First-principles data

glassy InGaZnO$_4$, O atom (of a hydroxyl; neighbours In at 2.19 Å (which has 6 O), In at 2.21 Å (5 O), In at 2.30 Å (5 O); H at 0.971 Å; 0.97 Å from the defect) at an O vacancy holding two H (charge +2; as one H on metal and a hydroxyl; the missing O was bonded to 2 Ga and 1 Zn; nearest metals Ga at 2.0 Å, Zn at 2.1 Å, Ga at 2.5 Å, Ga at 3.1 Å and In at 3.4 Å) / LAK on r2SCAN geometries (remark: such values missed their lab check; a learned potential made the glass) / electric quadrupole coupling constant C_Q of the O-17 nucleus: -6.09 MHz / η (EFG): 0.31